Simulation summary

HSE06 predicts that Mn_In in bixbyite In2O3 (Ia-3, No. 206) (site In (C2), q = +2, 2 unpaired spins) has a distance from Mn to O (the 2 nearest O) of 1.87 Å, a stretching force constant between Mn and O (the 2 nearest O) of 4.8 eV/Å², a distance from Mn to O (the 3rd to 4th nearest O) of 1.89 Å, a stretching force constant between Mn and O (the 3rd to 4th nearest O) of 3.2 eV/Å², a distance from Mn to O (the 5th to 6th nearest O) of 2.04 Å and a stretching force constant between Mn and O (the 5th to 6th nearest O) of 2.2 eV/Å².